DFT results

1. fluorite-type germanium oxide: DFT-r2SCAN (remark: doubtful: two programs disagree under PBEsol) energy relative to the C2/m phase 663.5 meV atom⁻¹
2. hexagonal cupric sulfide (space group P6_3/mmc, hexagonal): rSCAN (remark: doubtful: it includes the strain energy of another functional's geometry) energy relative to the C2/m phase 73.04 meV atom⁻¹
3. Cu2Te (space group Cmcm): DFT (LDA) (remark: doubtful: it includes the strain energy of another functional's geometry) energy relative to the C2/m phase 81.05 meV atom⁻¹
4. hexagonal In1 Y1 Zn1 (space group P6_3/mmc, hexagonal): AM05 (remark: doubtful: it includes the strain energy of another functional's geometry) energy relative to the C2/m phase -9.96 meV atom⁻¹
5. orthorhombic Cr1 Nb3 (space group Immm, orthorhombic): optB88-vdW (remark: doubtful: it includes the strain energy of another functional's geometry) energy relative to the C2/m phase -0.54 meV atom⁻¹
6. tetragonal Cu5 Rh1 (space group P4/mmm, tetragonal): LDA (VWN) (remark: doubtful: it includes the strain energy of another functional's geometry) energy relative to the C2/m phase 16.63 meV atom⁻¹
7. cubic titanium(IV) sulfide (space group Pa-3, cubic): HSE06+D3(BJ) (remark: doubtful: it includes the strain energy of another functional's geometry) energy relative to the C2/m phase 73.40 meV atom⁻¹
8. monoclinic Ga1 Sb2 Se1 (space group C2/m, monoclinic), initial structure: P-1: DFT-r2SCAN (remark: doubtful: it relaxed to a cell whose proportions differ from the given one's by over 8%) energy relative to the C2/m phase 0.36 meV atom⁻¹
9. monoclinic S2 Sb1 (space group C2/m, monoclinic), C2 before optimization: r2SCAN+D4 (remark: doubtful: it includes the strain energy of another functional's geometry) energy relative to the C2/m phase 0.79 meV atom⁻¹
10. rhombohedral scandium(III) oxide (space group R-3, rhombohedral): MACE-MPA-0+D3(BJ) (machine-learned potential) energy relative to the C2/m phase 24.06 meV atom⁻¹
11. stishovite (silicon dioxide): DFT-PBEsol energy relative to the C2/m phase -49.74 meV atom⁻¹
12. Ta4Mo3 (space group R3m): TM (remark: doubtful: it includes the strain energy of another functional's geometry) energy relative to the C2/m phase 59.81 meV atom⁻¹
13. cubic Al3 S4 (space group Fd-3m, cubic): DFT-HSE06 (remark: doubtful: it includes the strain energy of another functional's geometry) energy relative to the C2/m phase -25.01 meV atom⁻¹
14. orthorhombic Pd1 Si2 (space group Pnnm, orthorhombic): DFT (LDA) (remark: doubtful: it includes the strain energy of another functional's geometry) energy relative to the C2/m phase -48.29 meV atom⁻¹
15. cubic Si2 Sn1 (space group Fm-3m, cubic): GFN1-xTB (tight binding) energy relative to the C2/m phase 888.8 meV atom⁻¹
16. hexagonal As1 Sb1 (space group P6_3mc, hexagonal): HSE12s (remark: doubtful: it includes the strain energy of another functional's geometry) energy relative to the C2/m phase 195.3 meV atom⁻¹
17. orthorhombic indium(III) antimonide (space group Cmcm, orthorhombic): HSE12s (remark: doubtful: it includes the strain energy of another functional's geometry) energy relative to the C2/m phase -156.8 meV atom⁻¹
18. Ti5Ir (space group P4/mmm): vdW-DF (remark: doubtful: it includes the strain energy of another functional's geometry) energy relative to the C2/m phase 36.04 meV atom⁻¹
19. BiI (space group F-43m): LDA (VWN) (remark: doubtful: it includes the strain energy of another functional's geometry) energy relative to the C2/m phase 881.0 meV atom⁻¹
20. monoclinic Pd1 Se4 Sn1 (space group P2_1/c, monoclinic): MACE-MPA-0 (machine-learned potential) (remark: doubtful: it includes the strain energy of another functional's geometry) energy relative to the C2/m phase 44.63 meV atom⁻¹
21. hexagonal Fe1 Ni1 Pd1 (space group P-6m2, hexagonal): DFT-PBEsol energy relative to the C2/m phase 59.66 meV atom⁻¹, Poisson's ratio νH in the Hill approximation 0.323, longitudinal wave velocity of the polycrystalline aggregate 5.601 km s⁻¹, polycrystalline transverse sound velocity 2.866 km s⁻¹, Debye temperature from elastic constants 413.7 K
22. monoclinic sodium metathioantimonite, initial structure: C2/c: PBEsol+D3(BJ) (remark: doubtful: it includes the strain energy of another functional's geometry) energy relative to the C2/m phase 9.84 meV atom⁻¹
23. rhombohedral trizinc diantimonide (space group R-3c, rhombohedral): PET-OMAD-S (machine-learned potential) energy relative to the C2/m phase 42.58 meV atom⁻¹
24. cubic As1 S2 (space group Pa-3, cubic): PET-OMat-S (machine-learned potential) (remark: doubtful: it includes the strain energy of another functional's geometry) energy relative to the C2/m phase 280.2 meV atom⁻¹
25. trigonal Bi1 In4 (space group P-3m1, trigonal): BLYP (remark: doubtful: it includes the strain energy of another functional's geometry) energy relative to the C2/m phase 19.53 meV atom⁻¹
26. tetragonal As1 Cu1 Se4 (space group I4_1md, tetragonal): AM05 (remark: doubtful: it includes the strain energy of another functional's geometry) energy relative to the C2/m phase 195.3 meV atom⁻¹
27. tetragonal Ca1 Cu2 Sn2 (space group P4/nmm, tetragonal): HSEsol+SOC (remark: doubtful: it includes the strain energy of another functional's geometry) energy relative to the C2/m phase 37.92 meV atom⁻¹
28. cubic O2 Y1 (space group Fm-3m, cubic): DFT (LDA) (remark: doubtful: it includes the strain energy of another functional's geometry) energy relative to the C2/m phase 314.2 meV atom⁻¹
29. α-oxygen (space group C2/m, monoclinic), initial structure: C2/c: PBEsol+SOC (remark: doubtful: it includes the strain energy of another functional's geometry) energy relative to the C2/m phase -1.87 meV atom⁻¹
30. SbSe2 (space group C2/m), started as C2: HSE06+D3(BJ) (remark: doubtful: it includes the strain energy of another functional's geometry) energy relative to the C2/m phase -0.22 meV atom⁻¹
31. Rh2O3(II)-type gallia: DFT (LDA) (remark: doubtful: it includes the strain energy of another functional's geometry) energy relative to the C2/m phase 48.12 meV atom⁻¹
32. Zr2PdSi2 (space group P4/mbm): DFT (LDA) (remark: doubtful: it includes the strain energy of another functional's geometry) energy relative to the C2/m phase 21.04 meV atom⁻¹